First-principles data

We ran RPBE//rev-vdW-DF2 on O-precovered Mo(110) (8.0 O per nm²) with adsorbed MoOF4 (1.12 nm² surface supercell) (remark: the same calculation in rev-vdW-DF2 missed its lab check on clean surfaces; the layer rearranges into a higher form than its reference, and a lower one may exist; it may split as it lands) and found that its adsorption energy relative to that on the clean surface (positive = destabilized) is 1.56 eV.